Al₂Ru(101) slab (space group I4/mmm, tetragonal), d_slab = 14.6 Å; WC; work function: 4.36 eV
NiTi₃ (space group Imm2, orthorhombic), Co_Ni, sublattice concentration 1/9; r2SCAN+SOC; density of states N(E) averaged over approximately EF ± 0.4 eV: 1.095 states/eV per atom
Pd₃Pt₁₂V (space group P4/mmm, tetragonal); TASK; density of states N(E) averaged over approximately EF ± 0.4 eV: 1.264 states/eV per atom
Fe2P-type Pt₂Ge (space group P6̄2m, hexagonal); hybrid DFT (HSE06); V/N: 15.3 Å³/atom
In₄Ni₂Mg (space group R3̄m, rhombohedral); WC (remark: doubtful: it includes the strain energy of another functional's geometry); formation enthalpy: -0.05 eV/atom
Mg5Ni (space group P-62m), Co substituting for Ni, 1 in 6; PET-OMat-S (machine-learned potential); energy of substitution: 0.74 eV
Sn7SiGe8 (space group Cm), neutral Ge vacancy (site 5 of 8), 48-atom cell, from the pure elements; MACE-MPA-0 (machine-learned potential) (remark: doubtful: a label or description may not fit the structure that was computed); defect formation enthalpy ΔHf: 0.01 eV
Mo₂W₃Nb₃(100) slab (space group Immm, orthorhombic), d_slab = 9.0 Å; hybrid DFT (HSE06) (remark: doubtful: it includes the strain energy of another functional's geometry); surface energy per unit area: 3.10 J/m²
Ca3Mg2In2, (001) film, about 10 Å thick (on the ordered crystal's own axes); DFT (LDA); density of states N(E) averaged over approximately EF ± 0.2 eV: 0.614 states/eV per atom
Sn₃PbTe₄ (space group Cmmm, orthorhombic), neutral Te_Sn (site 2 of 2), 32-atom simulation cell, with respect to the elemental phases; optB86b-vdW (remark: doubtful: it includes the strain energy of another functional's geometry); defect formation enthalpy ΔHf: 1.44 eV
Ag₃Ni₃CoRu (space group P1, triclinic); DFT (PBEsol); calculated bandgap: 0.00 eV
Cs2SrMnBr6 (space group P-3m1), (10-10) surface, 6.7 Å film; DFT (PBEsol); ionisation energy: 4.74 eV
Ti3Al7 (space group P-1), Ga substituting for Al (site 3 of 4), 1 in 21; DFT (r2SCAN); lattice parameter a: 3.889 angstrom; unit-cell edge length b: 5.637 angstrom; lattice parameter c: 7.493 angstrom; doped-site bond distance d_avg, averaged over the 12 nearest neighbours: 2.812 angstrom; relative change in volume per atom: -0.167 %
SnCu₂Br₆ (space group R3̄, rhombohedral); rVV10; elastic modulus C44: 5.04 GPa; Hill-averaged Poisson ratio: 0.310
Rh₇V₃(100) slab (space group C2/m, monoclinic), d_slab = 13.3 Å; HSEsol; work function: 4.35 eV
triclinic WCuO₄ (space group P1̄, triclinic), Bi_W, sublattice concentration 1/4; DFT (r2SCAN) (remark: not the ground state; doubtful: two programs disagree under PBEsol); energy of substitution: 7.26 eV